First-principles data

formula	symmetry	case	method	result
Ag2MgSiO4	I-42m	-	r²SCAN+rVV10	electron band mass 0.36 m₀
tetragonal BeZn₃Te₄	P4̄m2, tetragonal	under biaxial strain of +2.4% in the (100) plane	HSE	calculated E_gap 2.27 eV